DFT results

At the r²SCAN+rVV10 level, SiI4 adsorbed on Si0.5Ge0.5(100)-(2×1), with one H on each dimer atom (coverage 0.82 per nm², intact) (remark: one random arrangement of the alloy) shows a closest-contact distance between adsorbate I and surface H atoms not bonded to each other of 3.11 angstrom and a maximum adsorption-induced I–Si bond length change of 0.005 angstrom.
According to r²SCAN+rVV10, SiH₂I₂ on β-Si₃N₄(0001) with 6.0 F and 6.0 NH per nm² (0.67 intact molecules per nm²) has a closest-contact distance between adsorbate I and surface H atoms not bonded to each other of 3.12 angstrom, a maximum adsorption-induced I–Si bond length change of 0.010 angstrom and a maximum adsorption-induced Si–H bond length change of -0.008 angstrom.